Calculated properties

When ordered Mg0.5Zn0.5S0.25Te0.75 (space group Pmm2, No. 25) is calculated with GGA-PBEsol, the formation energy is -0.69 eV per atom.

We ran PET-MAD-S 1.6 (machine-learned potential) on Ag2PbSiS2Se2 (space group C2, No. 5) and found that its formation energy is -0.49 eV per atom.

When MoPt2Co (space group P4/mmm, No. 123) is calculated with OFR2, the formation energy is -0.19 eV per atom.

When Cd5S3Te2 (space group I-4m2) is calculated with GGA-PBEsol, the formation energy is -0.51 eV per atom.

Experiment gives Sr3Fe2O6 (I4/mmm) a formation enthalpy of -684.6 kcal/mol (298 K). When Ruddlesden-Popper Sr3Fe2O6 is calculated with HSE (remark: not the ground state), the formation energy is -2.39 eV per atom.

We ran r²SCAN on ordered Hg0.4Cd0.6S0.4Te0.6 (space group R3m, No. 160) and found that its formation energy is -0.43 eV per atom.

We ran GGA-PBEsol on Hf2TiInC (space group P4/mmm, No. 123) and found that its formation energy is -0.56 eV per atom.

We ran PET-OMat-S (machine-learned potential) on Ba2SrCdS4 (space group Cmmm, No. 65) and found that its formation energy is -1.59 eV per atom.

When TiIrRhCu (space group F-43m, No. 216) is calculated with RPA@r²SCAN, the formation energy is -0.50 eV per atom.

We ran GGA-PBEsol on MgLaZnIn2 (space group I-4m2, No. 119) and found that its formation energy is -0.35 eV per atom.

We ran r²SCAN on Ti3In3Al2 (space group P-62m, No. 189) and found that its formation energy is -0.27 eV per atom.

When La2O (space group P4/mmm, No. 123) is calculated with LDA, the formation energy is -2.04 eV per atom.

When YTl2BiSeS3 (space group Pm) is calculated with LDA (remark: doubtful: it includes the strain energy of another functional's geometry), the formation energy is -0.96 eV per atom.

When ordered Ga0.8Al0.2Sb0.6As0.4 (space group Imm2, No. 44) is calculated with HSE, the formation energy is -0.32 eV per atom.

We ran r²SCAN on La4N3 (space group I4/mmm, No. 139) and found that its formation energy is -1.30 eV per atom.

When Ge3Si2C (space group I-4m2, No. 119) is calculated with LDA, the formation energy is 0.40 eV per atom.